Computed values

Q: What does r2SCAN give for Ni on B's site in Al7BN8 (Cm) (an ordered alloy)?
A: The minimum Ni–N interatomic distance in charge state -2 is 2.03 angstrom and the off-center displacement of Ni (charge state -2) is 0.31 angstrom.